TiCr3Pd12 in P4/mmm
functional: r2SCAN
shortest Cr–Pd distance: 2.73 Å
minimum Pd–Pd interatomic distance: 2.73 Å
shortest Ti–Pd distance: 2.73 Å